Simulation summary

tetragonal La2ReO5 (101) (space group I4/m), 9.9 Å thick / PBEsol / mean distance to the nearest neighbour: 2.052 Å / distance between the film's outermost nuclei: 9.149 Å / shortest distance between two atoms: 1.799 Å
Y4CS3 (space group I4/mmm), P substituting for S (site 1 of 2), 1 in 12 / r2SCAN-L (remark: doubtful: it includes the strain energy of another functional's geometry) / substitution energy: 0.9 eV
tetragonal Rb2CrH5 (space group P4/mmm), Co substitutional on Cr (Co_Cr), on 1 of 4 sublattice sites / PBEsol (remark: not the ground state) / substitution energy: -0.6 eV
pyrite-type PdSe2, Ca substitutional on Pd (Ca_Pd), on 1 of 16 sublattice sites / optB88-vdW / substitution energy: -2.7 eV